Simulation summary

Within the study of adsorption in BEEF-vdW (on RPBE's structures), MoNb2B2(201) in #127 is found to have a spread of the adsorption energy of H over BEEF-vdW's ensemble of 0.05 eV, a spread of the adsorption energy of CO over BEEF-vdW's ensemble of 0.12 eV and a spread of the adsorption energy of H less that of CO over BEEF-vdW's ensemble of 0.09 eV.
Within the study of adsorption in BEEF-vdW (on RPBE's structures), Hf3Sc2N5(31-2) in #12 (slab: large) is found to have a spread of the adsorption energy of H over BEEF-vdW's ensemble of 0.22 eV.
Within the study of adsorption in BEEF-vdW (on RPBE's structures), the (10-12) surface of HfZr2C3 in P-3m1 is found to have a spread of the adsorption energy of H over BEEF-vdW's ensemble of 0.11 eV.
Pd2Mg(210) in #62 was studied in the study of adsorption in BEEF-vdW (on RPBE's structures), where its spread of the adsorption energy of H over BEEF-vdW's ensemble equals 0.12 eV, its spread of the adsorption energy of CO over BEEF-vdW's ensemble equals 0.22 eV and its spread of the adsorption energy of H less that of CO over BEEF-vdW's ensemble equals 0.14 eV.
Within the study of adsorption in BEEF-vdW (on RPBE's structures), V3CP(130) in #63 is found to have a spread of the adsorption energy of H over BEEF-vdW's ensemble of 0.07 eV.
Within the study of adsorption in BEEF-vdW (on RPBE's structures), L12 AlZr3(100) is found to have a spread of the adsorption energy of H over BEEF-vdW's ensemble of 0.08 eV.
Within the study of adsorption in BEEF-vdW (on RPBE's structures), Ga3Co4Ge(001) in #123 is found to have a spread of the adsorption energy of H over BEEF-vdW's ensemble of 0.07 eV, a spread of the adsorption energy of CO over BEEF-vdW's ensemble of 0.15 eV and a spread of the adsorption energy of H less that of CO over BEEF-vdW's ensemble of 0.11 eV.
Within the study of adsorption in BEEF-vdW (on RPBE's structures), Cu4Hf3Si4(121) in #71 (slab: large) is found to have a spread of the adsorption energy of H over BEEF-vdW's ensemble of 0.06 eV.
WMgB(010) in #63 was studied in the study of adsorption in BEEF-vdW (on RPBE's structures), where its spread of the adsorption energy of H over BEEF-vdW's ensemble equals 0.10 eV, its spread of the adsorption energy of CO over BEEF-vdW's ensemble equals 0.30 eV and its spread of the adsorption energy of H less that of CO over BEEF-vdW's ensemble equals 0.24 eV.
Within the study of adsorption in BEEF-vdW (on RPBE's structures), the (001) surface of Mn4FeGa in C2/m is found to have a spread of the adsorption energy of H over BEEF-vdW's ensemble of 0.07 eV, a spread of the adsorption energy of CH3 over BEEF-vdW's ensemble of 0.18 eV and a spread of the adsorption energy of H less that of CH3 over BEEF-vdW's ensemble of 0.16 eV.
Within the study of adsorption in BEEF-vdW (on RPBE's structures), ZnIrZr2(100) in #11 (slab: large) is found to have a spread of the adsorption energy of H over BEEF-vdW's ensemble of 0.09 eV.
Within the study of adsorption in BEEF-vdW (on RPBE's structures), the (131) surface of HfZr5C5 in Cm (slab: large) is found to have a spread of the adsorption energy of H over BEEF-vdW's ensemble of 0.13 eV.
Within the study of adsorption in BEEF-vdW (on RPBE's structures), η-Ni2Ti4O(100) is found to have a spread of the adsorption energy of H over BEEF-vdW's ensemble of 0.07 eV, a spread of the adsorption energy of Cl over BEEF-vdW's ensemble of 0.23 eV and a spread of the adsorption energy of H less that of Cl over BEEF-vdW's ensemble of 0.22 eV.
Within the study of adsorption in BEEF-vdW (on RPBE's structures), V3TaC(100) in #62 is found to have a spread of the adsorption energy of H over BEEF-vdW's ensemble of 0.06 eV.
InAu5Sr(110) in #119 was studied in the study of adsorption in BEEF-vdW (on RPBE's structures), where its spread of the adsorption energy of H over BEEF-vdW's ensemble equals 0.22 eV, its spread of the adsorption energy of O over BEEF-vdW's ensemble equals 0.26 eV and its spread of the adsorption energy of H less that of O over BEEF-vdW's ensemble equals 0.38 eV.
Within the study of adsorption in BEEF-vdW (on RPBE's structures), Mn2DySiC(112) in #63 is found to have a spread of the adsorption energy of H over BEEF-vdW's ensemble of 0.11 eV, a spread of the adsorption energy of N over BEEF-vdW's ensemble of 0.33 eV and a spread of the adsorption energy of H less that of N over BEEF-vdW's ensemble of 0.24 eV.